* rhombohedral LiYZr2N4 (space group R-3m): r2SCAN+rVV10 ΔHf -1.78 eV/atom
* orthorhombic Ta2PtSn3 (space group Pmma): r2SCAN meta-GGA crystal density 10.02 g/cc, energy relative to the most stable decomposition products 117 meV per atom, cohesive energy 5.40 eV/atom, electronic density of states at the Fermi level N(EF) 0.44 per eV per atom
* orthorhombic dicalcium silicate (space group Pbcm): HSE06 hybrid DFT computed smallest direct gap 6.13 eV
* orthorhombic SrPt (space group Cmcm): r2SCAN meta-GGA ΔHf -0.87 eV/atom
* tetragonal V2Cr3Si (space group P4_2/mmc): r2SCAN meta-GGA crystal density 6.58 g/cc, energy relative to the most stable decomposition products 147 meV per atom, cohesive energy 4.22 eV/atom, electronic density of states at the Fermi level N(EF) 0.71 per eV per atom
* rhombohedral Li2RuNbO6 (space group R3): r2SCAN meta-GGA ΔHf -2.11 eV/atom
* Ca2Fe2As3P (space group Pm): r2SCAN meta-GGA crystal density 4.75 g/cc, energy relative to the most stable decomposition products 31 meV per atom, cohesive energy 3.96 eV/atom, electronic density of states at the Fermi level N(EF) 0.05 per eV per atom
* Sr3In2N4 (space group C2/c), no spin: r2SCAN meta-GGA V/N 17.8 Å^3/atom
* SrZr2N2S2 (space group Immm): r2SCAN meta-GGA B0 99 GPa
* Pd6S (space group P-31c): r2SCAN meta-GGA B0 154 GPa
* BiWO4 (space group P21/c): r2SCAN+U crystal density 9.24 g/cc, energy relative to the most stable decomposition products 45 meV per atom
* hexagonal iron monostannide: r2SCAN with spin-orbit coupling, self-consistent MAE per unit volume K in r2SCAN with self-consistent spin-orbit coupling -0.62 MJ/m³, MCA energy per magnetic atom calculated self-consistently with r²SCAN -0.142 meV
* ScFeGe (space group P-62m): r2SCAN meta-GGA ΔHf -0.57 eV/atom
* (001) tetragonal YSbSe surface (space group P4/nmm): r2SCAN+D4 surface energy 0.71 J m⁻²
* (10-10) trigonal ScW2Re2C4 surface (space group P3m1): r2SCAN meta-GGA surface energy 3.15 J m⁻²
* orthorhombic bismuth selenide: G0W0 with spin-orbit coupling computed energy gap 1.07 eV; vs observed: Bi2Se3 (rhombohedral, R-3m): band gap 0.3 eV (single crystal)